Simulation summary

Within HSE06 on r2SCAN geometries, hexagonal wurtzite-phase CdSe, space group P6₃mc (No. 186), with Al on 6.25% of the Cd sites (1.1×10^21 cm^-3) (non-SOC calculation, ordered array of charge-neutral dopants, undoped r2SCAN+rVV10 cell parameters) (remark: not checked against measurements) is found to have a zone-folding-corrected Fermi velocity ratio v$_{F}$(doped)/v$_{F}$(undoped band) of 1.02, a retained spectral weight (unfolded band, Fermi surface) of 94 %, an Al-derived fraction of the band at the Fermi level E$_{F}$ of 4.0 % and a projection of the pristine host band onto the atom the dopant replaces, at the Fermi surface of 2.8 %. Within TASK on r2SCAN geometries, In-site-doped InAs (F-43m) with 2.8×10²⁰ Hg atoms per cm³ (1.56% of that sublattice) (non-SOC calculation, ordered array of charge-neutral dopants, undoped r2SCAN+rVV10 cell parameters) (remark: not checked against measurements) is found to have a zone-folding-corrected Fermi velocity ratio v$_{F}$(doped)/v$_{F}$(undoped band) of 0.95, a retained spectral weight (unfolded band, Fermi surface) of 87 %, a Hg-derived fraction of the band at the Fermi level E$_{F}$ of 3.4 % and a projection of the pristine host band onto the atom the dopant replaces, at the Fermi surface of 0.4 %. Within TASK on r2SCAN geometries, In-site-doped InSb (F-43m) with 4.5×10²⁰ Hg atoms per cm³ (3.12% of that sublattice) (non-SOC calculation, ordered array of charge-neutral dopants, undoped r2SCAN+rVV10 cell parameters) (remark: not checked against measurements) is found to have a zone-folding-corrected Fermi velocity ratio v$_{F}$(doped)/v$_{F}$(undoped band) of 1, a retained spectral weight (unfolded band, Fermi surface) of 92 %, a Hg-derived fraction of the band at the Fermi level E$_{F}$ of 2.6 % and a projection of the pristine host band onto the atom the dopant replaces, at the Fermi surface of 0.6 %. Within r2SCAN on r2SCAN+rVV10 geometries, 2H-MoSe2 (P63/mmc) with P on 1% of the Se sites (3.2×10²⁰ cm⁻³) (bulk layered crystal, periodic array of neutral dopants, at the undoped r2SCAN+rVV10 lattice, no spin-orbit coupling) (remark: not checked against measurements; the mass is rough, as the band is strongly mixed) is found to have a zone-folding-corrected Fermi velocity ratio v$_{F}$(doped)/v$_{F}$(undoped band) of 0.89.